First-principles data

With DFT (LDA), we obtain for BrCa2Cl5Li2 (P1) an E_f of -2.33 eV per atom.

With PET-OMat-S (machine-learned potential), we obtain for BiCrO3 (bismuth chromite) (R-3c) (remark: not the ground state; without LO-TO splitting) a highest Γ-point phonon frequency of 664 cm^-1.

Calculations on CaPd3Sc2 (P4/mmm) (at the lattice parameters of CaSc2Ni3) with DFT (PBEsol) (remark: without LO-TO splitting) yield a highest Γ-point phonon frequency of 288 cm^-1.

Calculations on Ga2HgS2Se2 (C2) with GLLB-SC yield a calculated band gap of 2.24 eV.

With DFT (LDA), we obtain for YSeI (Pmmn) (-2% biaxial strain in the (001) plane) a total energy per atom referenced to zero strain of 7.318 meV/atom and an avg. in-plane stress (+ = tension) of -1.806 GPa.

Calculations on CaAl2S4 (calcium thioaluminate) (R-3m) with PBEsol+D3(BJ) yield an E_f of -1.42 eV per atom.

Calculations on Al3Hf2Nb2 (P6/mmm) (at the lattice parameters of Hf2Zr2Al3) with mBEEF yield a DOS near EF (about ±0.2 eV) of 0.748 states/eV per atom.

Calculations on KPS2 (P-3m1) with M11-L yield a calculated band gap of 0.62 eV.